DFT results

1. MnP-type nickel germanide(010), film thickness 6.9 Å: r²SCAN surface energy 1.60 J/m2